Calculated properties

We ran GGA-PBE on TlBiI4 (space group Cmmm) and found that its average electron effective mass is 0.30 m0. When ZnVAsO6 (space group Cm) is calculated with r²SCAN, the average electron effective mass is 2.49 m0. We ran GGA-PBE on a sheet of In4N3Cl3 and found that its average electron effective mass is 0.13 m0. When Al3P2As (space group Pmm2) (+2.4% shear strain between [001] and [100]) is calculated with GGA-PBEsol, the average electron effective mass is 0.30 m0. We ran LDA on KLuS2 (space group R-3m) and found that its average electron effective mass is 0.52 m0. When ScGa2AlS6 (space group R3) is calculated with r²SCAN, the average electron effective mass is 0.41 m0. When Ta3NbN4O4 (space group Cm) ((100) plane strained biaxially by -2%) is calculated with GGA-PBEsol, the average electron effective mass is 0.82 m0. When Sc2F3Cl3 (space group P-6m2) (same cell size and shape as Lu2F3Cl3) is calculated with r²SCAN+rVV10, the average electron effective mass is 1.51 m0. When AlBiFe2O6 (space group R3) is calculated with GGA-PBE, the average electron effective mass is 1.60 m0. When Ru4GeSi3 (space group R3) is calculated with r²SCAN+rVV10 (remark: doubtful: the gap is so narrow that the bands may be inverted), the average electron effective mass is 1.20 m0. When Y2Sc2GaN5 (space group R3m) is calculated with GGA-PBEsol, the average electron effective mass is 0.27 m0. When La2ScAlO6 (space group C2/m) (+3% biaxial strain in the (100) plane) is calculated with r²SCAN, the average electron effective mass is 0.92 m0. When BAlAsSb (space group P3m1) is calculated with SCAN, the average electron effective mass is 0.25 m0. We ran PBE+D3 on MgZn4S5 (space group R3m) ((0001) plane strained biaxially by -3%) and found that its average electron effective mass is 0.20 m0. We ran GGA-PBEsol on a sheet of Al4TeSe2S and found that its average electron effective mass is 0.45 m0. When GaScO3 (space group R3c) is calculated with GGA-PBEsol, the average electron effective mass is 0.48 m0. We ran GGA-PBE on CaGaAlTe4 (space group I222) and found that its average electron effective mass is 0.23 m0. We ran GGA-PBE on Ga2CS (space group R3m) (+2% axial strain along [0001] at fixed cross-section) and found that its average electron effective mass is 0.34 m0. We ran rev-vdW-DF2 on ScGe2SbSe5 (space group P3m1) (remark: doubtful) and found that its average electron effective mass is 0.60 m0. When WMoTe4 (space group P-6m2) ((0001) plane strained biaxially by +3%) is calculated with rev-vdW-DF2, the average electron effective mass is 0.73 m0. We ran GGA-PBE on YNbO4 (space group P2_1/c) (+1.2% uniaxial deformation along [001]) (remark: doubtful: the differences between the cells may be largely numerical noise or rounding) and found that its average electron effective mass is 0.70 m0. We ran r²SCAN on Y2ScInN4 (space group Cmme) and found that its average electron effective mass is 0.33 m0. We ran r²SCAN on Sr2CaTi3O9 (space group P4/mmm) (P = 4.5 GPa) and found that its average electron effective mass is 0.58 m0. When Li2TiWO6 (space group R3) is calculated with RPBE (remark: doubtful), the average electron effective mass is 1.41 m0.